Calculated properties

1. orthorhombic Au₅Ga₄Sr₂ [Fmmm]: DFT-r2SCAN real permittivity ε′ at 633 nm -11, imaginary part of the dielectric function at 633 nm 13